## K2TaNbO6 (space group P4/mmm)
MACE-MPA-0 (machine-learned potential) results
Voigt–Reuss–Hill shear modulus: 107.2 GPa
VRH Young's modulus: 264.9 GPa
energy relative to the Amm2 phase: 2.76 meV/atom
Poisson's ratio νH in the Hill approximation: 0.236
longitudinal sound velocity vl (polycrystalline): 7.422 km/s
polycrystalline transverse sound velocity: 4.364 km/s

## ordered AlP0.75As0.25 (space group Cm)
GFN1-xTB (tight binding) results
Voigt–Reuss–Hill shear modulus: 35.96 GPa
VRH Young's modulus: 92.00 GPa
Poisson's ratio νH in the Hill approximation: 0.279
Vickers hardness (empirical model): 5.429 GPa
longitudinal sound velocity vl (polycrystalline): 6.630 km/s
polycrystalline transverse sound velocity: 3.669 km/s

## TiTaAl4 (space group Imma)
SevenNet-0 (machine-learned potential) results
Voigt–Reuss–Hill shear modulus: 24.98 GPa
VRH Young's modulus: 69.78 GPa

## ordered HgSe0.5Te0.5 (space group P3m1), on the lattice of Cd2SeTe
Stillinger-Weber (force field) results
Voigt–Reuss–Hill shear modulus: 16.02 GPa
VRH Young's modulus: 43.12 GPa
elastic modulus C11: 68.97 GPa
elastic modulus C12: 37.25 GPa
elastic modulus C13: 33.82 GPa
elastic modulus C33: 73.38 GPa